Simulation summary

[r²SCAN+rVV10] Fm-3m BaF2(110) on Imma SiB3(010): work of interfacial separation = 0.921 J/m², shortest nearest-neighbour distance across the interface = 1.82 Å, dipole-induced potential shift at the interface = -2.79 eV
[r²SCAN+rVV10] NaF (100) on top of MgS (100): work of interfacial separation = 0.318 J/m², shortest nearest-neighbour distance across the interface = 2.08 Å, dipole-induced potential shift at the interface = -2.17 eV
[r²SCAN+rVV10] Pnma CaTiO3(100) on P2/c InTaO4(110): work of interfacial separation = 1.79 J/m², shortest nearest-neighbour distance across the interface = 1.97 Å, dipole-induced potential shift at the interface = -0.0770 eV
[r²SCAN+rVV10] F-43m AlSb(110) on P63/mmc SrCuAs(10-10): work of interfacial separation = 0.700 J/m², shortest nearest-neighbour distance across the interface = 2.29 Å, dipole-induced potential shift at the interface = 0.491 eV
[r²SCAN+rVV10 with HSE06 band edges] Cs2O (0001) covered by YOF (0001): valence-band edge of the film above that of the substrate = -5.30 eV, conduction-band edge of the film above that of the substrate = -0.904 eV
[r²SCAN+rVV10 with HSE06 band edges] TiN (100) on top of SrCO3 (001) (remark: this method failed a lab check: a barrier's change between two metals on one substrate): Ec − EF at the interface = 1.04 eV, EF − Ev at the interface = 5.36 eV
[r²SCAN+rVV10] Pm-3m ScRh3(100) on Fm-3m BaO(100) (remark: this method failed a lab check: work of separation): work of interfacial separation = 1.96 J/m²
[r2SCAN] film of ErAs on GaAs (001): energy per unit interface area = 0.875 J/m²
[r²SCAN+rVV10] PbZrO3 (100) on top of tetragonal PbTiO3 (100): work of interfacial separation = 1.12 J/m², shortest nearest-neighbour distance across the interface = 1.94 Å, dipole-induced potential shift at the interface = -0.941 eV
[PBEsol] tetragonal Mg2IrB2 (P4/mbm): ΔEf = -0.1 eV atom⁻¹
[HSE06 with r²SCAN's spin-orbit shift] In2Se3-tet on PtSe2: computed bandgap of the bottom layer = 1.74 eV, computed bandgap of the top layer = 1.50 eV
[r²SCAN+rVV10 with HSE06 band edges] 1L-MoSSe (S side down) contacted by VSe2 (remark: this method failed a lab check: a barrier's change between two contacts, against spectra): Ec − EF at the interface = 0.767 eV, EF − Ev at the interface = 1.18 eV